DFT results

| Compound | Space group | System | Functional | Result |
|---|---|---|---|---|
| B4SbAsP2 | Pm | +1.5% shear strain between [010] and [001] | MACE-MPA-0 (machine-learned potential) | E_strained − E_unstrained 0.504 meV atom⁻¹; stress in shear 0.772 GPa |
| PbLaZnNbO6 | R3 | - | MACE-MPA-0 (machine-learned potential) | lowest ω_opt(Γ) (< 0 if imaginary) 80.84 cm^-1 |
| C4H3BrN2 | P21/c | under 1 GPa pressure | rVV10 | mh* (harmonic average over directions) 1.674 m₀ |
| MgTi2O4 | Cmcm | +1.5% (001) biaxial strain | GFN1-xTB (tight binding) | density of states N(E) averaged over approximately EF ± 0.4 eV 1.002 states/eV per atom; E_strained − E_unstrained 2.918 meV atom⁻¹; half-trace of the in-plane stress tensor (compression negative) 3.393 GPa |
| gamma-palladium(II) chloride | - | - | PBEsol+DMFT | max. long-lived d moment (PM state) 0.008 Bohr magnetons; largest instantaneous d-electron local moment 0.830 Bohr magnetons |
| UWN4 | P4/mmm | +1.5% (001) biaxial strain, out-of-plane dimension fixed | PBEsol | density of states N(E) averaged over approximately EF ± 0.2 eV 0.431 states/eV per atom; E_strained − E_unstrained 11.04 meV atom⁻¹; half-trace of the in-plane stress tensor (compression negative) 10.51 GPa |
| Cs2PtBi2 | Cmcm | - | HSE06 | formation energy from the elements -0.48 eV atom⁻¹ |
| Zr4VMo5Ir2 | Amm2 | +3.6% shear, axes [100] and [001] | r2SCAN | theoretical band gap 0.00 eV |